Formula; Method; Result
a (11-23) grain boundary in Ru with O in hole 1; r2SCAN (our DFT code, on a learned potential's structure, mesh ang: 32); "segregation energy per defect -1.79 eV; grain boundary energy 0.87 J/m²"
Mo Σ3(112) grain boundary with S substituted at both the loose and tight sites; LDA (VASP, on a learned potential's structure, mesh ang: 32); "segregation energy per defect -1.11 eV; grain boundary energy -2.32 J/m²"
Σ = 17 (223) CSL boundary in copper whose large-volume site is occupied by a substitutional sulfur impurity; PET-MAD (a learned potential, grain ang: 18, relaxed ang: 12); "segregation energy per defect 0.0700 eV; grain boundary excess volume 0.775 Å"
(10-11) grain boundary in Ru with C at interstitial sites 1 and 3; HSE06 (VASP, on a learned potential's structure, coarse mesh); "segregation energy per defect -0.46 eV; grain boundary energy -0.51 J/m²"
O-doped Mo Σ3(111) GB (substitution at the open site, 2-fold cell); HSE06 (our DFT code, on a learned potential's structure, coarse mesh); "segregation energy per defect -2.25 eV; grain boundary energy 1.38 J/m²"
Cu Σ5(210) GB with two C interstitials (sites 1 and 2); r2SCAN (VASP, on a learned potential's structure, coarse mesh); "segregation energy per defect -1.39 eV; grain boundary energy -2.11 J/m²"
a Σ13(320) grain boundary in Mo, second form, with C in hole 1; r2SCAN (our DFT code, on a learned potential's structure, mesh ang: 32); segregation energy per defect -2.16 eV
Ru (10-15) grain boundary with S at interstitial site 2; r2SCAN (VASP, on a learned potential's structure, cutoff ev: 450, mesh ang: 32, semicore: True); segregation energy per defect -2.01 eV